[HSE06 on r²SCAN geometries] indium zinc oxide (amorphous, 1 In per 5 Zn), Zn atom (neighbours O at 1.94, 1.94 and 1.95 Å; H at 1.64 Å; nearest metal Zn at 2.97 Å; 1.64 Å from the defect) at interstitial H (charge -1; as H on metal; nearest metals Zn at 1.6 Å, Zn at 1.7 Å, Zn at 2.4 Å, Zn at 2.6 Å and Zn at 3.1 Å) (remark: such values missed their lab check; a learned potential made the glass; usually not the lowest form at this charge): C_Q (e²qQ/h) of ⁶⁷Zn = -8.2 MHz, ηQ = 0.35
[r2SCAN] reduced-density amorphous InGaZnO4 (ρ = 5.24 g cm⁻³), O atom (bonded to 1 In, 1 Ga and 2 Zn at 1.92 to 2.25 Å), defect-free, quenched sample 2 (remark: such values missed their lab check; a learned potential made the glass): ¹⁷O quadrupole coupling C_Q (eQV_zz/h) = 1.70 MHz, ηQ = 0.80
[detailed balance with unit sticking on r²SCAN+rVV10//rev-vdW-DF2] HCHO_ads on iridium (111) (remark: the same calculation in rev-vdW-DF2 missed its lab check on binding energies; some starts fell apart, so it may be short-lived): base-10 logarithm of the desorption rate constant in s⁻¹ at 200 °C = 4.3, base-10 logarithm of the desorption rate constant in s⁻¹ at 300 °C = 6.6, base-10 logarithm of the desorption rate constant in s⁻¹ at 400 °C = 8.1
[ωB97X-D3(BJ)] gaseous HfCl4(CO), name: carbonyltetrachlorohafnium: shortest centre–ligand Hf–Cl bond distance = 2.321 Å, longest center-to-ligand Hf–Cl distance = 2.339 Å, interatomic distance d(Hf-C) = 2.594 Å, smallest ∠(C–Hf–Cl) = 78 °, largest C–Hf–Cl bond angle = 180 °, smallest chlorine–hafnium–chlorine angle = 102 °
[rev-vdW-DF2] Rh(MeCp) adsorbed on Rh(111): shortest bond between an Rh atom of the adsorbate and an Rh atom of the surface = 2.52 Å, d_max(Rh-C) within the adsorbate = 2.22 Å, length of the longest C-C bond within the adsorbed species = 1.49 Å
[HSE06-D3(BJ)//r²SCAN+rVV10] fluorinated bixbyite Y2O3(111) with 3.1 F/nm², ligand transfer F* + Si(CH3)4 → CH3* + SiF(CH3)3, which hands CH3 to a top Y atom (originally bonded to 3 O and 3 F), 1.94 nm² cell (remark: not checked against measurements): ΔE_ads before reaction (negative if bound) = -0.59 eV, reaction energy from the separated reactants to the separated products = 1.33 eV, energy of the adsorbed product state with respect to the separated reactants = 0.14 eV, E_des(product) = 1.18 eV
[harmonic transition-state theory on RPBE//rev-vdW-DF2] CH2C(C)CHC* → CH2CCHC* + C* on O-precovered Ru(0001) (9.8 O/nm²), 1.02 nm² cell (remark: the layer rearranges into a higher form than its reference, and a lower one may exist; the barrier may be too high, as the path starts above the reactants' lowest state): lg(k_fwd/s⁻¹) at 200 °C = -8.6, lg(k_fwd/s⁻¹) at 300 °C = -4.8, lg(k_fwd/s⁻¹) at 400 °C = -2.1, lg(k_rev/s⁻¹) at 300 °C, site-normalised, unit coverages = 4.7
[r²SCAN+rVV10//rev-vdW-DF2] an adlayer of OH on Al/Rh-terminated RhAl(110), 1.01 nm² cell (remark: not checked against measurements; lies above a mixture of thinner and denser layers in rev-vdW-DF2): E_f per adsorbate at 5.9 nm⁻² (average, referenced to H2O(g) and H2(g)) = -0.77 eV, E_f per adsorbate at 7.9 nm⁻² (average, referenced to H2O(g) and H2(g)) = -0.82 eV
[rev-vdW-DF2] atomic P adsorbate/Mo(110) system: Bader charge on the adsorbate (net) = -0.74 e, adsorption-induced work function change at a coverage of one adsorbate per 1.12 nm² = 0.11 eV, highest unscaled harmonic adsorbate frequency ω_max = 322 cm^-1
[rev-vdW-DF2 on r²SCAN+rVV10 geometries] amorphous SiO2 of low density, one CO2 molecule, at one cell's bottleneck, centred 3.01 Å from the nearest atom of the undisturbed glass, closest contact C to O 3.00 Å (remark: not checked against measurements; the glass is a bond-switching model; what the saddle joins is unconfirmed; a lower path may be missing; the top is approximate, as no saddle converged): activation energy for permeation, from the gas phase to the top of the easiest path through the glass = -0.24 eV, diffusion barrier (highest point on the lowest-barrier path through the glass, relative to the lowest-energy site) = 0.17 eV
[r²SCAN+rVV10] acetic acid adsorbed on β-Si3N4(0001) with 6.0 F and 6.0 NH per nm², coverage 0.67 per nm², intact: min. d(H···F), H-bond with the adsorbed molecule's O-H as the donor = 1.91 Å, largest change in C–O bond distance upon adsorption = -0.022 Å, largest change in O–H bond distance upon adsorption = 0.007 Å, largest change in C–H bond distance upon adsorption = 0.006 Å
[HSE06] nitrogen-on-oxygen substitutional defect in amorphous indium-gallium-zinc oxide (In:Ga:Zn molar ratio of 2:2:1), at an O site originally bonded to Zn at 1.91 Å, In at 2.14 Å, In at 2.18 Å, In at 2.25 Å (remark: a learned potential made the glass; not checked against measurements, and a related check on crystals missed; a single hole may be bound too weakly; one site in one model): donor ionization energy (+1/0) = 0.86 eV, (0/-1) defect level below the bottom of the conduction band = 0.58 eV, (+1/0) defect level above the top of the valence band = 1.73 eV, acceptor ionization energy (0/-1) = 2.00 eV
[transition-state theory on rev-vdW-DF2//r²SCAN+rVV10] otherwise clean (110)-oriented InP surface, reaction C2H5* → H* + C2H4(g) (β-hydride elimination; the group's β H atom goes to a surface P atom that is bonded to its site) at two bonded surface atoms (In-C2H5 and bare P), 1.47 nm² cell (remark: not checked against measurements; the reference surface relaxed to a lower form): log10[k(400 °C)/s⁻¹] = 5.9, log10[k(550 °C)/s⁻¹] = 7.1, log10[k(700 °C)/s⁻¹] = 8.0
[r2SCAN] dimolybdenum nitride (I41/amd, tetragonal), interstitial Si diffusion: net atomic charge of Si from Bader analysis, lowest-energy state = -0.12 e, local magnetic moment on Si in the most stable configuration = 0.0 μB, defect-induced volume change upon relaxation, lowest-energy state = 17.5 Å3, shortest Si-Mo distance in the lowest-energy state = 2.26 Å, shortest Si-N distance in the lowest-energy state = 2.86 Å
[ωB97M-V//ωB97X-D3(BJ)] gaseous RhCl2(NH2), name: amidodichlororhodium (remark: a ground state's spin is unsure): E(cation//cation) − E(cation//neutral) = -0.11 eV, negative-ion energy change on relaxing from the neutral's geometry = -1.06 eV
[CCSD(T)//ωB97X-D3(BJ)] the gas-phase dissociative ionization e⁻ + SiMe → Si + CH3⁺ + 2 e⁻ (remark: not checked against measurements): thermochemical threshold at 0 K = 12.74 eV
[r2SCAN] amorphous In-Ga-Zn oxide (In:Ga:Zn = 1:3:2), O atom (neighbours Ga at 1.84 Å (which has 4 O), Ga at 1.87 Å (3 O), Ga at 1.93 Å (5 O); 2.26 Å from the defect) at an O vacancy (charge +1; the missing O was bonded to 1 Ga and 3 Zn; nearest metals Zn at 1.4 Å, Ga at 1.6 Å, Ga at 3.2 Å, Zn at 3.2 Å and Ga at 3.6 Å) (remark: not checked against measurements; a learned potential made the glass; this form is never the stable one in HSE06): contact hyperfine parameter for O-17 = -45.5 MHz, ¹⁷O hyperfine principal value (smallest in magnitude) = -33.2 MHz, intermediate-magnitude principal component of the oxygen-17 hyperfine interaction = -33.5 MHz, ¹⁷O hyperfine principal value (largest in magnitude) = -69.9 MHz
[ωB97X-D3(BJ)] gaseous AsH2(vinyl)⁺, doublet, cation of: vinylarsine: r(As-H) (center to ligand) = 1.495 Å, r(As-C) (center to ligand) = 1.857 Å, smallest ∠(C–As–H) = 111 °, largest C–As–H bond angle = 112 °, bond angle ∠(H–As–H) = 110 °
[r2SCAN] wurtzite beryllium monoxide, H–vacancy defect pair (H_{i}–V_{O}), in its lowest form at each charge (remark: not checked against measurements): relaxation volume (charge state -1, electron reservoir at the VBM) = 3.5 Å3, defect relaxation volume in charge state -1 at EF = E_CBM = -4.4 Å3, sensitivity of the defect formation energy to biaxial tensile strain in the (001) plane, charge state -1, electron chemical potential at the VBM = -117 meV/%, rate of change of the formation energy with uniaxial-stress tensile strain along [100], q = -1, Fermi energy at the valence band edge, lowest value over orientations = -62 meV/%, maximum strain derivative of the defect formation energy over orientations, uniaxial tension along [100], charge state -1, Fermi level at the VBM = -35 meV/%
[PBEsol + Boltzmann transport with a constant mean free path] rock-salt scandium monobismuthide (Fm-3m, cubic), r2SCAN structure (remark: not checked against measurements; without dispersion, so weakly bound layers or chains may lie too far apart): transverse orbital magnetoresistance Δρ/ρ at Bλ = 100 T nm (averaged over three axes) = 1.2 %, transverse orbital magnetoresistance Δρ/ρ at Bλ = 1000 T nm (averaged over three axes) = 62 %, orbital Δρ∥/ρ0 averaged over three axes at Bℓ = 100 T·nm = 0.10 %, orbital Δρ∥/ρ0 averaged over three axes at Bℓ = 1000 T·nm = 2.2 %
[PBE0-D3(BJ)//ωB97X-D3(BJ)] gas-phase diatomic WI dissociating to W + I (remark: not checked against measurements; includes a large, rough spin-orbit shift; a ground state's spin is unsure): bond dissociation energy at 0 K = 2.90 eV
[rev-vdW-DF2] GaSe(1L)/Ga2Se3(1L) stack (polar Ga2Se3, α-In2Se3 prototype), 1×1 on 1×1 cells, the polar layer strained to fit, the polar layer's dipole towards GaSe, which lies on its fourfold side (remark: not checked against measurements): vacuum-aligned VBM (upper-side vacuum) = -5.025 eV, CBM vs. vacuum (top surface) = -4.303 eV
[LDA] GaN in the flat-layer P6_3/mmc-type hexagonal structure (planarity imposed), with Mg on 33.3% and Ta on 16.7% of cation sites, stress-free, one quasi-random Ga24Mg16Ta8N48 cell (remark: not checked against measurements): energy relative to the wurtzite phase = 92.8 meV per formula unit
[r²SCAN+rVV10] H-covered Si(001)-2×1, strained by +1.5% in its plane, neutral Sn atom on Si's site, 2.44 nm² cell (remark: its k-points omit Γ, so the gap may be too wide): highest occupied level of the slab (with Sn in the sixth atomic layer, relative to vacuum) = -5.00 eV, lowest unoccupied level of the slab (with Sn in the sixth atomic layer, relative to vacuum) = -3.72 eV, highest occupied level of the slab (with Sn in the ninth atomic layer, relative to vacuum) = -5.00 eV, lowest unoccupied level of the slab (with Sn in the ninth atomic layer, relative to vacuum) = -3.73 eV